Calculated properties

| formula | case | method | result |
|---|---|---|---|
| H adatom on Mo(111) | 9.7 H/nm² adlayer (5 per cell), weakest-bound atom in its most stable position, in the presence of the other adatoms | rev-vdW-DF2 | vibrational frequency of H in the fixed host (lowest of three modes) 505 cm⁻¹; vibrational frequency of H in the fixed host (middle of three modes) 835 cm⁻¹; vibrational frequency of H in the fixed host (highest of three modes) 1260 cm⁻¹ |
| activated complex for hydrogen diffusion into the silicon-terminated (011) face of PtSi | axes b < a < c, the most weakly bound atom of an adsorbed layer of 10.1 H atoms/nm² (8 per cell), with the others left on the surface, between its most stable site on the surface and that up to 2.37 Å deep | rev-vdW-DF2 | vibrational frequency of H in the fixed host (lower of two modes across the path) 1125 cm⁻¹; vibrational frequency of H in the fixed host (higher of two modes across the path) 1443 cm⁻¹ |